Computed values

crystal	space group	case	theory	remark	result
perovskite-phase SrSnO3	-	film orientation: (001), biaxial strain: -2%, SG: P21/m, axes: pseudocubic, a ≤ b	PBEsol on r2SCAN+rVV10 geometries	not checked against measurements	avg. Sr Born effective charge (BEC, aa component) 2.47 e; average Born effective charge of Sr along the b axis 2.50 e; average Born effective charge of Sr along the c axis 2.63 e; avg. Sn Born effective charge (BEC, aa component) 4.23 e; average Born effective charge of Sn along the b axis 4.21 e; average Born effective charge of Sn along the c axis 4.34 e
a-Al2O3 (7.2 OH/nm²)	-	N atom (bonded to 2 C) of intact adsorbed 1,2,4-triazole, adsorbed at a surface density of 0.90 × 10¹⁴ per cm²	r2SCAN ΔSCF on r2SCAN+rVV10 geometries	one small patch, and a learned potential made the glass; the surface is metastable, as it has a lower form	N 1s XPS peak position on a binding-energy scale zeroed at the adsorbate-free surface's vacuum level and calibrated with one measured line 404.86 eV
the reaction Al(CH2CHCH2)Cl* → Al(CH2CHCH2)* + Cl* on Al/Ir-terminated IrAl(110)	-	-	harmonic transition-state theory on optB88-vdW//rev-vdW-DF2	the same calculation in rev-vdW-DF2 missed its lab check on barriers	decadic logarithm of the forward rate coefficient in s⁻¹ at 200 °C 4.2; decadic logarithm of the forward rate coefficient in s⁻¹ at 300 °C 5.7; decadic logarithm of the forward rate coefficient in s⁻¹ at 400 °C 6.9; lg(k_rev/s⁻¹) at 300 °C, site-normalised, unit coverages 13.1
amorphous HfO2 with 6.7 F per nm²	-	ligand transfer F* + Zn(C2H5)2 → C2H5* + ZnF(C2H5), which hands C2H5 to a top Hf atom (originally bonded to 5 F and 1 O), 1.19 nm² cell	r2SCAN+rVV10	one patch of a glass that a learned potential made; the surface is metastable, as it has a lower form	Bader charge of the reacting Hf atom in the activated complex 2.73 e; Bader charge of the reacting F atom in the activated complex -0.75 e; Bader charge of the reacting Zn atom in the activated complex 1.06 e; Bader charge of the reacting C atom in the activated complex -0.47 e
silicon-I	-	complex formed by N in an interstitial position and Bi at a substitutional site, charge 0, Cs symmetry, local vibrational mode: the 2nd highest of 3	RPBE at r2SCAN's lattice	-	ω_harm (64-site cell, 1 k-point) 673 cm⁻¹
pair of neutral C and Ca atoms in vacuum	-	zero of energy at infinitely separated atoms, lowest electronic state obtained	scalar-relativistic CCSD(T)	not checked against measurements	V(r = 0.35 Å) 813.3 eV; V(r = 0.4 Å) 587.0 eV; V(r = 0.45 Å) 438.9 eV; V(r = 0.5 Å) 336.6 eV; V(r = 0.6 Å) 201.8 eV; V(r = 0.7 Å) 117.8 eV
an O vacancy near the interface of amorphous Al2O3 on amorphous InGaZnO4	-	6.6 Å into the amorphous InGaZnO4 from interface 2, total charge +1, reaction: H in the O vacancy → the vacancy + H on a nearby anion	r2SCAN + transition-state theory with a kT/h prefactor	one path at one site in one model; not checked against measurements	log10 of the ZPE-corrected forward rate constant in s⁻¹ at 125 °C -5.6; log10 of the ZPE-corrected forward rate constant in s⁻¹ at 400 °C 2.2; log10 of the backward rate constant in s⁻¹, including ZPE correction, at 125 °C -1.6; log10 of the backward rate constant in s⁻¹, including ZPE correction, at 400 °C 4.5
NH2O⁻-mediated Si–N bond breaking in the Si(OH)3-NH2 cluster model of silicon nitride in water	-	plus 3 explicit H2O, etchant conc. 1 M, proceeding associatively	LC-ωPBE-D3(BJ)/SMD//B3LYP-D4	this method missed its lab check; the change with temperature is unreliable; ωB97M-V's Si-N barriers are far below those from measured etch rates	log₁₀(k_TST/s⁻¹) per bond (80 °C, [etchant] = 1 M) 6.2
a-InGaZnO4 model prepared by cooling at 3 K/ps	-	O atom (bonded to 2 Ga and 2 Zn; 2.83 Å from the defect) at an O vacancy holding one H (charge +1; as H on metal; the missing O was bonded to 2 In, 1 Ga and 1 Zn; nearest metals In at 2.1 Å, Zn at 2.2 Å, Ga at 2.2 Å, In at 2.8 Å and Ga at 3.3 Å)	LAK on r2SCAN geometries	such values missed their lab check; a learned potential made the glass; includes a lasting rearrangement of the glass	¹⁷O quadrupole coupling C_Q (eQV_zz/h) 2.92 MHz
gamma-titanium monohydride	P4_2/mmc	-	r2SCAN+rVV10//rev-vdW-DF2	not checked against measurements	E_f -0.45 eV/atom
gas-phase reaction SnH3Br → SnH2 + HBr	-	-	CCSD(T)//PBE0-D3(BJ)	not checked against measurements	enthalpy change of the reaction at 298 K 168.7 kJ/mol
S substituting for Si at the metastable form of the coincidence interface of C54 TiSi2(001) with N-terminated TiN(111)	-	1.38 nm² per solute atom, 7:19 coincidence of surface unit cells, 4.2° in-plane rotation, strain in TiN of -3.1% and -3.6%, a-axis shortest and c-axis longest	DFT-PBEsol	not checked against measurements; an idealized interface, with no sites tried inside the TiN; the clean interface may be only metastable	E_seg,min (from a substitutional site in bulk TiSi2, negative if bound) -0.82 eV
amorphous SiO2 with a surface OH density of 4.1 nm⁻²	-	band of the torsion of OH bonded to Si (one mode per cell) at the reacting site after the step O-H* + SiH3(NiPr2) → O-SiH3* + HNiPr2, cell covering 1.5 square nanometres	r2SCAN+rVV10	not checked against measurements; one small patch, and a learned potential made the glass; the product may have lower forms; less sure, as it couples to atoms that were held	out-of-plane IR intensity per cell 25 km/mol
amorphous Si3N4 with 4.3 NH2 and 4.3 NH per 100 Å² of surface	-	reaction [C2H3O2]* + Mo(C6H6)2 → [C2H3O2]Mo(C6H6)* + C6H6 at a full inhibitor layer of acetic acid (bound by AcOH + NH2* → C2H3O2* + NH3; 4.3 per nm²), less one molecule per cell,, cell footprint 1.16 nm²	HSE06-D3(BJ)//r2SCAN+rVV10	not checked against measurements; a structure isn't fully relaxed; its edge-sharing tetrahedra may be unusually reactive; one patch of a glass that a learned potential made; the separated products may be too high; the slab has a lower form	reaction energy to the fully separated products, referenced to the separated reactants -0.02 eV
gas-phase reaction e + SbCl5 → SbCl4 + Cl⁺ + 2e	-	-	ωB97M-V//ωB97X-D3(BJ)	not checked against measurements	thermodynamic threshold energy at 0 K 15.39 eV
trivalent Si center back-bonded to two N atoms and one O atom near the Si(001)/Si2N2O interface	-	3.4 Å into the amorphous Si2N2O from interface 2, total charge 0, reaction: Si-H → bare Si + H on a nearby anion	HISS	one path at one site in one model; a route with other bond changes is lower; not checked against measurements	E_a (forward) 3.27 eV; E_a,rev 0.39 eV